Computed values

1. iron hafnium chloride (FeHfCl6) [No. 15]: r2SCAN+U+rVV10 and HSE06 (remark: has imaginary modes) electronic contribution to the dielectric constant 3.26, index of refraction 1.80, Δn 0.144, normal-incidence reflectance below the band gap 0.082, electronic polarisability 20.3 Å³ per formula unit, highest polar LO phonon frequency 331 1/cm
2. YPS4 (yttrium thiophosphate) [No. 2]: HSE06 hybrid DFT electronic contribution to the dielectric constant 4.68, index of refraction 2.16, Δn 0.290, normal-incidence reflectance below the band gap 0.135, electronic polarisability 18.6 Å³ per formula unit
3. KN2SO2F5 [No. 11]: r2SCAN and r2SCAN+rVV10 (remark: has imaginary modes) electronic contribution to the dielectric constant 2.22, index of refraction 1.49, Δn 0.162, normal-incidence reflectance below the band gap 0.039, electronic polarisability 9.58 Å³ per formula unit, highest polar LO phonon frequency 1466 1/cm
4. palladium chromium fluoride (PdCrF6) [No. 2]: HSE06 hybrid DFT electronic contribution to the dielectric constant 3.44, index of refraction 1.85, Δn 0.083, normal-incidence reflectance below the band gap 0.090, electronic polarisability 10.3 Å³ per formula unit